tetragonal Bi1 Ni2 O10 Sr5 (I4/mmm) was studied in r²SCAN, where its largest atomic magnetic moment equals 0.66 μB, its saturation magnetization equals 0.05 T, its magnitude of the spin polarisation of the Fermi-level density of states equals 100 % and its energy advantage of parallel spin alignment over the best alternative arrangement equals 4 meV per magnetic atom.

Within r²SCAN+U, Cs3NiO2(O2)2 (P-1) (remark: the magnetic order is undecided) is found to have a largest atomic magnetic moment of 0.81 μB, a saturation magnetization of 0.00 T and an energy advantage of parallel spin alignment over the best alternative arrangement of 0.0 meV per magnetic atom.

Within r²SCAN, monoclinic Ag11 Mn1 O2 (C2/m) is found to have a largest atomic magnetic moment of 2.91 μB, a saturation magnetization of 0.00 T, a magnitude of the spin polarisation of the Fermi-level density of states of 0.0 % and an energy advantage of parallel spin alignment over the best alternative arrangement of -48 meV per magnetic atom.

Within r²SCAN, orthorhombic Fe1 Mn1 P2 (Pmc2$_1$) is found to have a largest atomic magnetic moment of 2.03 μB, a saturation magnetization of 0.00 T, a magnitude of the spin polarisation of the Fermi-level density of states of 0.0 % and an energy advantage of parallel spin alignment over the best alternative arrangement of -63 meV per magnetic atom.

Sr7V2O11 (I4/mmm) was studied in r²SCAN+U (remark: the magnetic order is undecided), where its largest atomic magnetic moment equals 0.80 μB and its energy advantage of parallel spin alignment over the best alternative arrangement equals -3 meV per magnetic atom.

Cs3FeCl4F2 (P4/mmm) was studied in r²SCAN+U+rVV10, where its largest atomic magnetic moment equals 4.04 μB, its saturation magnetization equals 0.00 T and its energy advantage of parallel spin alignment over the best alternative arrangement equals -101.1 meV per magnetic atom.

Within GGA-PBE, orthorhombic Al2 Ce1 O6 Sm1 (Pmc2$_1$) (remark: 4f moments left out) is found to have a largest atomic magnetic moment of 0.93 μB, a saturation magnetization of 0.11 T and an energy advantage of parallel spin alignment over the best alternative arrangement of 0.0 meV per magnetic atom.

Within r²SCAN, tetragonal Cr7 Cs2 O16 (P-42m) is found to have a largest atomic magnetic moment of 2.21 μB, a saturation magnetization of 0.00 T and an energy advantage of parallel spin alignment over the best alternative arrangement of -28.2 meV per magnetic atom.

monoclinic Co1 Cu1 F6 Rb1 (Cc) was studied in r²SCAN+U, where its largest atomic magnetic moment equals 3.05 μB, its saturation magnetization equals 0.00 T and its energy advantage of parallel spin alignment over the best alternative arrangement equals -35.3 meV per magnetic atom.

Within GGA-PBE, cubic Ba2 Fe1 O6 U1 (Fm-3m) is found to have a largest atomic magnetic moment of 3.47 μB, a saturation magnetization of 0.37 T, a magnitude of the spin polarisation of the Fermi-level density of states of 34 % and an energy advantage of parallel spin alignment over the best alternative arrangement of 10 meV per magnetic atom.

rhombohedral Lu2 Mn3 Ni14 (R-3m) was studied in r²SCAN, where its largest atomic magnetic moment equals 3.28 μB, its saturation magnetization equals 0.85 T, its magnitude of the spin polarisation of the Fermi-level density of states equals 60 % and its energy advantage of parallel spin alignment over the best alternative arrangement equals 24 meV per magnetic atom.

Within r²SCAN, cubic K1 O3 Rh1 (Pm-3m) is found to have a largest atomic magnetic moment of 1.03 μB, a saturation magnetization of 0.45 T and a magnitude of the spin polarisation of the Fermi-level density of states of 62 %.

tetragonal Mn2 Pt1 Ru1 (I4/mmm) was studied in GGA-PBE, where its largest atomic magnetic moment equals 2.94 μB, its saturation magnetization equals 0.00 T, its magnitude of the spin polarisation of the Fermi-level density of states equals 0.0 % and its energy advantage of parallel spin alignment over the best alternative arrangement equals -308.3 meV per magnetic atom.

Within r²SCAN, Ba7Ru4O15Br2 (R-3m) (remark: the magnetic order is undecided) is found to have a largest atomic magnetic moment of 1.40 μB, a saturation magnetization of 0.05 T, a magnitude of the spin polarisation of the Fermi-level density of states of 100 % and an energy advantage of parallel spin alignment over the best alternative arrangement of -16 meV per magnetic atom.

Np2Se3S2 (P42/mcm) was studied in r²SCAN (remark: the magnetic order is undecided), where its largest atomic magnetic moment equals 3.11 μB, its saturation magnetization equals 0.47 T, its magnitude of the spin polarisation of the Fermi-level density of states equals 79 % and its energy advantage of parallel spin alignment over the best alternative arrangement equals 0.0 meV per magnetic atom.

Within r²SCAN+U, ZnFeOF3 (Cc) is found to have a largest atomic magnetic moment of 3.88 μB, a saturation magnetization of 0.00 T and an energy advantage of parallel spin alignment over the best alternative arrangement of -161 meV per magnetic atom.

Within r²SCAN, trigonal Au2 Gd1 Li1 P2 (P-3m1) (remark: the magnetic order is undecided) is found to have a largest atomic magnetic moment of 7.02 μB, a saturation magnetization of 0.74 T, a magnitude of the spin polarisation of the Fermi-level density of states of 21 % and an energy advantage of parallel spin alignment over the best alternative arrangement of 2 meV per magnetic atom.

Within r²SCAN+U, CoMn2OsO6 (P1) is found to have a largest atomic magnetic moment of 3.96 μB, a saturation magnetization of 0.11 T and an energy advantage of parallel spin alignment over the best alternative arrangement of -11 meV per magnetic atom.

Experimentally, MnHg (Pm-3m) has an ordered moment of 3.9 μB (for Mn, neutron diffraction). Within GGA-PBE, CsCl-type MnHg (Pm-3m) is found to have a largest atomic magnetic moment of 3.87 μB, a saturation magnetization of 0.00 T, a magnitude of the spin polarisation of the Fermi-level density of states of 0.0 % and an energy advantage of parallel spin alignment over the best alternative arrangement of -102 meV per magnetic atom.

monoclinic F6 Fe1 K1 Rb2 (C2/m) was studied in HSE, where its largest atomic magnetic moment equals 4.13 μB, its saturation magnetization equals 0.33 T and its energy advantage of parallel spin alignment over the best alternative arrangement equals 0.0 meV per magnetic atom.

orthorhombic Mg2 Mn1 P2 (Fdd2) was studied in r²SCAN, where its largest atomic magnetic moment equals 4.10 μB, its saturation magnetization equals 0.00 T and its energy advantage of parallel spin alignment over the best alternative arrangement equals -116 meV per magnetic atom.

tetragonal Ir2 Mn1 Sn1 (I4/mmm) was studied in r²SCAN, where its largest atomic magnetic moment equals 3.92 μB, its saturation magnetization equals 0.00 T, its magnitude of the spin polarisation of the Fermi-level density of states equals 0.0 % and its energy advantage of parallel spin alignment over the best alternative arrangement equals -56 meV per magnetic atom.

Within r²SCAN, monoclinic Al2 Be3 Eu1 O7 (Cm) is found to have a largest atomic magnetic moment of 6.78 μB.

Within GGA-PBE, RbGdF4 (P-6) is found to have a largest atomic magnetic moment of 6.85 μB, a saturation magnetization of 0.86 T and an energy advantage of parallel spin alignment over the best alternative arrangement of 0.0 meV per magnetic atom.